{"compound": "CsRbAgAs", "space_group": "P2_1/m", "method": "MACE-MPA-0 (machine-learned potential)", "V/N [Å³/atom]": 36}